The etch step (*O)3SiF + CF2(g) → (*O)2SiF-CF2-*O (CF2 inserting into the Si-O back bond) on F/α-cristobalite SiO2(101) at a coverage of 4.9 nm⁻² (in-plane cell area of 1.63 nm²) was studied in r2SCAN+rVV10 (remark: charges from the smooth valence density), where its QTAIM charge of the reacting Si atom in the transition state equals 3.23 e, its QTAIM charge of the reacting O atom in the transition state equals -1.41 e and its QTAIM charge of the reacting C atom in the transition state equals 1.17 e.